DFT results

According to r²SCAN, zinc substituting for aluminum adjacent to hydrogen at an interstitial site (Zn(Al)–H(i)) in alpha-aluminum oxide (overall spin moment 0 μB when the defect charge is 0, 1 μB when it is -1, metastable arrangement when it is -1) (remark: one charge is never the lowest (negative U); such values missed their lab check) has a structural relaxation energy of the q = 0 state from the atomic positions of the q = -1 state of 4.30 eV.
At the DD-r2SCAN level, aluminum substituting for silicon adjacent to arsenic substituting for silicon (AlSi–AsSi) in alpha-quartz silicon dioxide (spin-polarized, total moment 1 μB at charge state +1 and 0 μB at charge state 0) (remark: such values missed their lab check) shows a structural relaxation energy of the q = +1 state from the atomic positions of the q = 0 state of 1.48 eV, a mean number of phonons emitted (Huang–Rhys factor) on relaxing in charge state +1 from the charge 0 geometry of 28, an effective phonon energy ħΩ in charge state +1, along the +1/0 configuration coordinate of 45 meV, a structural relaxation energy of the q = 0 state from the atomic positions of the q = +1 state of 1.81 eV, a mean number of phonons emitted (Huang–Rhys factor) on relaxing in charge state 0 from the charge +1 geometry of 29 and an effective phonon energy ħΩ in charge state 0, along the +1/0 configuration coordinate of 56 meV.
At the r²SCAN level, carbon substituting for aluminum (CAl) in wurtzite aluminum nitride (overall spin moment 1 μB when the defect charge is -2, 0 μB when it is -3, metastable arrangement when it is -3) (remark: it has rearranged away from the named sites; one charge is never the lowest (negative U); such values missed their lab check) shows a structural relaxation energy of the q = -2 state from the atomic positions of the q = -3 state of 1.24 eV and a structural relaxation energy of the q = -3 state from the atomic positions of the q = -2 state of 1.78 eV.
According to DD-r2SCAN, a carbon-on-silicon antisite defect adjacent to phosphorus substituting for silicon (CSi–PSi) in 4H-silicon carbide (Si_k–Si_k site pair, M(q = +1) = 0 μ_B, M(q = 0) = 1 μ_B) (remark: one charge is never the lowest (negative U); from an extrapolated curve; such values missed their lab check) has a structural relaxation energy of the q = 0 state from the atomic positions of the q = +1 state of 1.14 eV and a mean number of phonons emitted (Huang–Rhys factor) on relaxing in charge state 0 from the charge +1 geometry of 23.
At the HSE06 level, tantalum at an interstitial site (Ta(i)) in wurtzite gallium(III) nitride [P63mc] (overall spin moment 1 μB when the defect charge is +2, 0 μB when it is +1, metastable arrangement when it is +2) (remark: the same atoms are lower as another defect; such values missed their lab check) shows a structural relaxation energy of the q = +2 state from the atomic positions of the q = +1 state of 0.75 eV, a mean number of phonons emitted (Huang–Rhys factor) on relaxing in charge state +2 from the charge +1 geometry of 38, an effective phonon energy ħΩ in charge state +2, along the +2/+1 configuration coordinate of 17 meV, a structural relaxation energy of the q = +1 state from the atomic positions of the q = +2 state of 0.81 eV, a mean number of phonons emitted (Huang–Rhys factor) on relaxing in charge state +1 from the charge +2 geometry of 38 and an effective phonon energy ħΩ in charge state +1, along the +2/+1 configuration coordinate of 18 meV.
At the HSE06 level, carbon substituting for oxygen adjacent to tin substituting for hafnium (CO–SnHf) in monoclinic hafnia [P21/c] (O site, CN = 3 (Hf), d_avg = 2.08 Å, M = 1 μB (q = +1), 2 μB (q = 0)) (remark: one charge is never the lowest (negative U); the spin is unsure; from an extrapolated curve; such values missed their lab check) shows a structural relaxation energy of the q = 0 state from the atomic positions of the q = +1 state of 4.18 eV.
According to DD-r2SCAN, beryllium substituting for gallium (BeGa) in monoclinic gallium(III) oxide (Ga site, CN = 4 (O), d_avg = 1.84 Å, M = 1 μB (q = 0), 0 μB (q = -1)) (remark: such values missed their lab check) has a structural relaxation energy of the q = 0 state from the atomic positions of the q = -1 state of 1.57 eV, a mean number of phonons emitted (Huang–Rhys factor) on relaxing in charge state 0 from the charge -1 geometry of 39, an effective phonon energy ħΩ in charge state 0, along the 0/-1 configuration coordinate of 36 meV, a structural relaxation energy of the q = -1 state from the atomic positions of the q = 0 state of 1.73 eV, a mean number of phonons emitted (Huang–Rhys factor) on relaxing in charge state -1 from the charge 0 geometry of 37 and an effective phonon energy ħΩ in charge state -1, along the 0/-1 configuration coordinate of 43 meV.
At the DD-r2SCAN level, copper substituting for zirconium (CuZr) in monoclinic zirconium dioxide (spin-polarized, total moment 1 μB at charge state -2 and 0 μB at charge state -3) (remark: such values missed their lab check) shows a structural relaxation energy of the q = -2 state from the atomic positions of the q = -3 state of 1.12 eV, a mean number of phonons emitted (Huang–Rhys factor) on relaxing in charge state -2 from the charge -3 geometry of 24, an effective phonon energy ħΩ in charge state -2, along the -2/-3 configuration coordinate of 40 meV, a structural relaxation energy of the q = -3 state from the atomic positions of the q = -2 state of 1.09 eV, a mean number of phonons emitted (Huang–Rhys factor) on relaxing in charge state -3 from the charge -2 geometry of 26 and an effective phonon energy ħΩ in charge state -3, along the -2/-3 configuration coordinate of 35 meV.
At the r²SCAN level, Au on Si's site next to interstitial Li in diamond cubic Si [Fd-3m] (net spin 3 μB at charge +1 and 2 μB at charge 0) (remark: the spin is unsure; a lower electronic state was found; such values missed their lab check) shows a structural relaxation energy of the q = +1 state from the atomic positions of the q = 0 state of 0.07 eV, a mean number of phonons emitted (Huang–Rhys factor) on relaxing in charge state +1 from the charge 0 geometry of 2.9, an effective phonon energy ħΩ in charge state +1, along the +1/0 configuration coordinate of 24 meV, a structural relaxation energy of the q = 0 state from the atomic positions of the q = +1 state of 0.07 eV, a mean number of phonons emitted (Huang–Rhys factor) on relaxing in charge state 0 from the charge +1 geometry of 2.8 and an effective phonon energy ħΩ in charge state 0, along the +1/0 configuration coordinate of 25 meV.
At the HSE06 level, Mg on C's site in C [Fd-3m] (net spin 2 μB at charge 0 and 1 μB at charge -1) (remark: such values missed their lab check) shows a structural relaxation energy of the q = 0 state from the atomic positions of the q = -1 state of 0.13 eV, a mean number of phonons emitted (Huang–Rhys factor) on relaxing in charge state 0 from the charge -1 geometry of 1.5, an effective phonon energy ħΩ in charge state 0, along the 0/-1 configuration coordinate of 88 meV, a structural relaxation energy of the q = -1 state from the atomic positions of the q = 0 state of 0.12 eV, a mean number of phonons emitted (Huang–Rhys factor) on relaxing in charge state -1 from the charge 0 geometry of 1.3 and an effective phonon energy ħΩ in charge state -1, along the 0/-1 configuration coordinate of 92 meV.
At the HSE06 level, a vacancy on the indium sublattice adjacent to hydrogen at an interstitial site (V(In)–H(i)) in IGZO (InGaZnO4) [P2/m] (cation-ordered structure, In site coordinated by 6 O, average distance 2.19 Å, total magnetic moment 2 μB for q = +2 and 1 μB for q = +1) (remark: the same atoms are lower as another defect; from an extrapolated curve; such values missed their lab check) shows a structural relaxation energy of the q = +2 state from the atomic positions of the q = +1 state of 1.44 eV.